With r2SCAN-D4//ωB97X-D3(BJ), we obtain for gaseous C2H5Cl (name: chloroethane) (remark: not checked against measurements; not a one-electron transition, so may not be a spectrum's first strong band) an anion vertical detachment energy (the anion is in loosely held pieces) of 3.21 eV.

With ωB97M-V//ωB97X-D3(BJ), we obtain for gaseous 1,2,4,5-C6H2F4 (name: 1,2,4,5-tetrafluorobenzene) (remark: not checked against measurements; the ion is at best metastable) an anion vertical detachment energy of 0.29 eV.

With B2GP-PLYP-D3(BJ)//ωB97X-D3(BJ), we obtain for gaseous RhCl3 (name: rhodium trichloride) (remark: not checked against measurements; a ground state's spin is unsure; not a one-electron transition, so may not be a spectrum's first strong band) an anion vertical detachment energy of 4.66 eV.

With B2GP-PLYP-D3(BJ)//ωB97X-D3(BJ), we obtain for gaseous (SiCl3)2O (name: hexachlorodisiloxane) (remark: not checked against measurements) an anion vertical detachment energy of 3.02 eV.

With B2GP-PLYP-D3(BJ)//ωB97X-D3(BJ), we obtain for gaseous Ru(PH3) (name: (phosphine)ruthenium) (remark: not checked against measurements; a ground state's spin is unsure) an anion vertical detachment energy of 0.57 eV.

Calculations on gaseous P(NH2) (name: amidophosphorus) with ωB97M-V//ωB97X-D3(BJ) (remark: not checked against measurements) yield an anion vertical detachment energy of 0.65 eV.

With r2SCAN-D4//ωB97X-D3(BJ), we obtain for gaseous GaMe3(OH2) (name: aquatrimethylgallium) (remark: not checked against measurements; the ion is at best metastable) an anion vertical detachment energy (the anion is in loosely held pieces) of 1.20 eV.

With ωB97M-V//ωB97X-D3(BJ), we obtain for gaseous Br2 (name: bromine) (remark: not checked against measurements; spin-contaminated) an anion vertical detachment energy of 3.79 eV.

Calculations on gaseous benzotriazole with PBE0-D3(BJ)//ωB97X-D3(BJ) (remark: not checked against measurements; more diffuse functions might bind the anion more; the ion is at best metastable) yield an anion vertical detachment energy of 0.11 eV.

Calculations on gaseous InOF (name: fluorooxoindium) with ωB97M-V//ωB97X-D3(BJ) (remark: not checked against measurements; spin-contaminated) yield an anion vertical detachment energy of 3.07 eV.

Calculations on gaseous ZnEt2(OH2) (name: aquadiethylzinc) with r2SCAN-D4//ωB97X-D3(BJ) (remark: not checked against measurements; the ion is at best metastable) yield an anion vertical detachment energy (the anion is in loosely held pieces) of 0.74 eV.

Calculations on gaseous MoO(NH2)2 (name: diamidooxomolybdenum) with B2GP-PLYP-D3(BJ)//ωB97X-D3(BJ) (remark: not checked against measurements) yield an anion vertical detachment energy of 1.07 eV.

Calculations on gaseous AlH(AsH3) (name: (arsine)hydridoaluminium) with PBE0-D3(BJ)//ωB97X-D3(BJ) (remark: not checked against measurements) yield an anion vertical detachment energy (the anion is rearranged) of 1.50 eV.

With ωB97M-V//ωB97X-D3(BJ), we obtain for gaseous Cl2 (name: chlorine) (remark: not checked against measurements; spin-contaminated) an anion vertical detachment energy of 4.17 eV.

Calculations on gaseous SiH3Cl (name: chlorosilane) with CCSD(T)//ωB97X-D3(BJ) (remark: not checked against measurements; the ion is at best metastable) yield an anion vertical detachment energy of 1.76 eV.

Calculations on gaseous B(NH3) (name: ammineboron) with B2GP-PLYP-D3(BJ)//ωB97X-D3(BJ) (remark: not checked against measurements) yield an anion vertical detachment energy (the anion is in loosely held pieces) of 1.84 eV.